HfMgO7Si2 in C2, +1.5% uniaxial strain along [010]
functional: DFT-PBE
strain energy: 1.239 meV per atom
stress along the uniaxial loading direction (positive for tension): 2.433 GPa

C2Ge2PbSi3 in P3m1
functional: GFN1-xTB (tight binding)
V/N: 17.3 Å^3/atom

HgPbTe2 in R-3m
functional: PET-MAD-S 1.6 (machine-learned potential)
bulk modulus B0: 44 GPa

quartz (silica) in P3_121, +1.5% biaxial strain in the (0001) plane
functional: non-SCC DFTB (tight binding)
strain energy: 1.294 meV per atom
average in-plane stress (tensile positive): 1.082 GPa

palladium dioxide (PdO2) in Fm-3m
functional: DFT-PBE
V/N: 10.4 Å^3/atom

H2KNaSe2 in Pm
functional: MACE-MPA-0+D3(BJ) (machine-learned potential)
remark: doubtful: it relaxed to a cell whose proportions differ from the given one's by over 8%
ΔEf: -0.70 eV per atom

Na2Ca3Te4 in P-43m
functional: DFT (LDA)
CBM effective mass: 0.30 m_e

HfPtS2Se2 in Pm, +4.5% shear strain between [010] and [100]
functional: PBE+D3(BJ)
average nearest-neighbor distance: 2.476 Å
minimum distance from S to its nearest neighbors: 2.411 Å
first-shell S bond distance (max.): 2.581 Å